We ran GW (G0W0@r2SCAN) on O₅Pb₃Ti (P2₁) and found that its calculated band gap is 4.06 eV.
When Ba₆Cl₂IP₃ (C2/m) is calculated with r2SCAN+rVV10, the quadrupole coupling size (Cl) is 1.15 MHz and the highest NQR line (Cl) is 0.596 MHz.
When O₈Pt₃Ra₂ (C2/m) is calculated with hybrid DFT (HSE06), the calculated least direct gap is 2.45 eV, the calculated band gap with spin-orbit coupling is 2.44 eV and the calculated least direct gap with spin-orbit coupling is 2.54 eV.
When ordered Rb₁.₅Na₀.₅CO₃ (P-3m1) is calculated with DFT (r2SCAN), the nearest neighbours (C–O) is 1.29 Å, the nearest neighbours (Na–O) is 2.51 Å and the nearest neighbours (Rb–O) is 2.83 Å.